At the r2SCAN level, orthorhombic ordered Ge0.625Si0.375 (space group No. 38) shows a unit-cell parameter a of 3.950 Å, a unit-cell parameter b of 7.886 Å and a c of 11.14 Å.
At the r2SCAN level, an In-for-Mg substitution (In_Mg) (7-fold site) in rhombohedral Zn2PdMg4 (space group No. 166) (1 in every 16 substituted) shows a unit-cell parameter a of 4.543 Å, a c of 21.86 Å, a ⟨d_NN⟩ (dopant site, 7-fold coordination) of 2.795 Å and a relative variation of the volume per atom of 0.749 %.
At the r2SCAN level, hexagonal Ga2Au3Ba (space group No. 191) shows a unit-cell parameter a of 6.220 Å and a c of 3.902 Å.
According to r2SCAN, V substituting for Ag (site 1 of 2) in Ag3PSe4 (space group Pmn21) (8.33% V) has a unit-cell parameter a of 7.841 Å, a unit-cell parameter b of 7.441 Å, a c of 6.694 Å, a ⟨d_NN⟩ (dopant site, 6-fold coordination) of 2.661 Å and a relative variation of the volume per atom of 0.080 %.